Computed values

With r²SCAN ΔSCF on r²SCAN+rVV10 geometries, we obtain for a surface Cu atom (bonded to 9 Cu, and to Cl and Mo of the adsorbate; 0.1 Å above the adsorbate-free surface's top heavy atom; one of 2 alike) beside the adsorbed product of the step MoCl3* → MoCl2* + Cl* (earlier: MoCl5 dissociates at its bond to Cl, then the fragment gives Cl to the face) on clean Cu(111) (at a coverage of 1.14/nm²) (remark: its lab check passed, but had no case like this; the product may have lower forms) a core-level Cu 2p3/2 binding energy (from the Fermi level, calibrated to one measured line) of 932.61 eV, a core-level Cu 2p3/2 binding-energy shift (relative to the substrate's own line) of -0.19 eV, an initial-state part of the Cu 2p3/2 shift (relative to the substrate's own line) of -0.29 eV and a final-state (screening) part of the Cu 2p3/2 shift (relative to the substrate's own line) of 0.10 eV.